First-principles data

## V2FeAl [I4/mmm]
DFT (r2SCAN) results
formation energy: -0.21 eV/atom

## Al3Si [#221]
DFT (r2SCAN) results
formation energy: 0.15 eV/atom

## CFe3W3 [#227]
DFT (r2SCAN) results
formation energy: 0.04 eV/atom

## Cr3N2 [C2/m]
DFT (r2SCAN) results
formation energy: -0.42 eV/atom